Ni$_5$Pr [P6/mmm] was studied in PBE+D3, where its energy of formation equals -0.24 eV/atom. When it is measured, the formation enthalpy is -161 kJ/mol (298 K, aluminium solution calorimetry).